Computed values

1. amorphous SiO2 with 4.1 OH/nm², bis(ethylcyclopentadienyl)ruthenium adsorbed on a full inhibitor layer of butyltrihydroxysilane (bound by Si(nBu)(OH)3 + H* → SiC4H11O2* + H2O; 2.8 per nm²), less one molecule per cell,, supercell area of 1.45 nm²: HSE06-D3(BJ)//r2SCAN+rVV10 (remark: not checked against measurements; one patch of a glass that a learned potential made; the slab has a lower form) adsorption energy of the intact molecule, negative when bound -1.11 eV
2. pristine Mo(110), tetrakis(ethylmethylamido)hafnium adsorbed, supercell area of 1.12 nm²: RPBE//r2SCAN+rVV10 (remark: not checked against measurements; crowded by its periodic images) adsorption energy of the intact molecule, negative when bound 0.36 eV
3. TiN(100) (clean surface), MoCl5 adsorbed on a full inhibitor layer of pyrrole (bound by pyrrole → C4H4N* + ½ H2; 3.9 per nm²), less one molecule per cell,, supercell area of 1.78 nm²: r2SCAN+rVV10 (remark: not checked against measurements) adsorption energy of the intact molecule, negative when bound -2.96 eV
4. pristine W(110), MoCl5 adsorbed on a full inhibitor layer of aniline (bound by aniline → C6H6N* + ½ H2; 2.0 per nm²), less one molecule per cell,, supercell area of 1.48 nm²: rev-vdW-DF2//r2SCAN+rVV10 (remark: not checked against measurements) adsorption energy of the intact molecule, negative when bound -6.60 eV
5. amorphous Si3N4 with 4.3 NH2 and 4.3 NH per nm², tetrakis(dimethylamido)hafnium adsorbed on a full inhibitor layer of butyltrihydroxysilane (bound by Si(nBu)(OH)3 + NH2* → SiC4H11O3* + NH3; 3.4 per nm²), less one molecule per cell,, 1.16 nm² cell: r2SCAN+rVV10 (remark: not checked against measurements; one patch of a glass that a learned potential made; the reference layer relaxed to a lower form; the slab has a lower form) adsorption energy of the intact molecule, negative when bound -1.27 eV
6. amorphous TiO2 with 4.1 OH/nm², (dimethylamino)trimethylsilane adsorbed, supercell area of 1.46 nm²: rev-vdW-DF2//r2SCAN+rVV10 (remark: not checked against measurements; one patch of a glass that a learned potential made) adsorption energy of the intact molecule, negative when bound -0.99 eV
7. amorphous HfO2 with 6.7 OH/nm², tetrakis(dimethylamido)hafnium adsorbed on a full inhibitor layer of chlorotrimethylsilane (bound by SiMe3Cl + H* → SiC3H9* + HCl; 2.5 per nm²), supercell area of 1.19 nm²: ωB97M-V//r2SCAN+rVV10 (remark: not checked against measurements; one patch of a glass that a learned potential made) adsorption energy of the intact molecule, negative when bound -1.07 eV
8. bare Ru(0001), MoCl5 adsorbed on a full inhibitor layer of bis(dimethylamino)dimethylsilane (bound by SiMe2(NMe2)2 → SiC6H17N2* + ½ H2; 1.9 per nm²), less one molecule per cell,, 1.57 nm² cell: rev-vdW-DF2//r2SCAN+rVV10 (remark: not checked against measurements) adsorption energy of the intact molecule, negative when bound -5.36 eV